Simulation summary

compound  system  functional  nearest-neighbor Mn–O distance (3 O atoms) [angstrom]  stretching force constant between manganese and each of its 3 nearest oxygen atoms [eV/Å²]  Mn–O distance (4th to 6th nearest O atoms) [angstrom]  Mn–O stretching force constant for the 4th to 6th nearest O atoms [eV/Å²]
sapphire (aluminium oxide)  Mn replacing Al, net charge: +1, number of unpaired electrons: 3  DFT (PBEsol)  1.87  8.9  1.93  5.7